Computed values

Compound  Space group  System  Method  Remark  Adsorption energy of CO in the RPA [eV]
orthorhombic Tm₂Ni₂In (111) surface  Cmmm  sites: 2  RPA, on RPBE's structures  -  -1.24
monoclinic Nb₅Mo₅Si₆ (001) surface  Cm  -  RPA, on RPBE's structures  -  -2.19
rhombohedral La₂Rh₇ (0001) surface  R3̄m  -  RPA, on RPBE's structures  -  -1.92
orthorhombic Ta₂NbPd₃ (100) surface  Pmma  -  RPA, on RPBE's structures  -  -1.76
rhombohedral aluminum carbide (0001) surface  R3̄m  sites: 2  RPA, on RPBE's structures  -  -0.09
cubic ordered Hf₀.₁₂₅Ti₀.₈₇₅N (100) surface  Fm3̄m  -  RPA, on RPBE's structures  -  -0.42
trigonal Ir₃InGa₂ (112̄0) surface  P3̄m1  sites: 2  RPA, on RPBE's structures  -  -1.75
BaPt2Al  Pmmn  (100) surface  RPA, on RPBE's structures  -  -1.28
orthorhombic Sc₂PtSi₃ (001) surface  Amm2  sites: 2  RPA, on RPBE's structures  -  -1.27
Al2Te2Se  Imm2  (110) surface, sites: 1  the study of adsorption in the RPA (on RPBE's orbitals and r2SCAN+rVV10's structures)  -  -0.41
tetragonal CaPd₂Si₂ (112) surface  I4/mmm  sites: 1  RPA, on RPBE's structures  -  -0.30
Hf₂TlC MAX phase (0001) surface  -  -  RPA, on RPBE's structures  -  -2.38
cubic ordered Hf₀.₂₅Ti₀.₇₅C (100) surface  Pm3̄m  -  RPA, on RPBE's structures  -  -0.86
AgZnAl  Amm2  (102) surface, sites: 2  RPA, on RPBE's structures  -  -0.11
orthorhombic ZrPdAl₂ (130) surface  Cmcm  -  RPA, on RPBE's structures  -  -1.71
TaIrZn  Cmcm  (130) surface  RPA, on RPBE's structures  -  -1.40
tetragonal HoPd₅Si (112) surface  P4/mmm  -  RPA, on RPBE's structures  -  -1.36
monoclinic Y₂Zr₃Si₄ (100) surface  P2₁/c  -  RPA, on RPBE's structures  -  -1.52
tetragonal SrCoGe₃ (112) surface  I4mm  -  RPA, on RPBE's structures  -  -1.67
tetragonal NdCo₂B₂ (001) surface  I4/mmm  -  RPA, on RPBE's structures  -  -1.22
orthorhombic TaNbW (001) surface  Fmm2  -  RPA, on RPBE's structures  -  -2.50
Ag4Cd3Sn  Pmma  (100) surface  RPA, on RPBE's structures  relaxed again to a volume 9% larger than its try's  -0.04
hexagonal rhodium monoboride (101̄2) surface  -  -  RPA, on RPBE's structures  -  -1.12
Zr₂AlC MAX phase (0001) surface  -  -  RPA, on RPBE's structures  -  -2.49